formula & symmetry & theory & theoretical E$_{g}$^dir [eV] \\
\hline
Ag$_{4}$KAsO$_{4}$ & F$\bar{4}$3m & HSE06 & 2.70 \\
gadolinium borate & P2$_{1}$/m & r2SCAN+rVV10 & 4.25 \\